{"formula": "BaCu₂O₂(100)/Al₄C₃(0001)", "xc": "r²SCAN+rVV10", "ideal work of separation (W_sep) [J/m²]": 1.19, "shortest nearest-neighbor distance across the interface [Å]": 1.87, "interface dipole potential step ΔV [eV]": -0.834}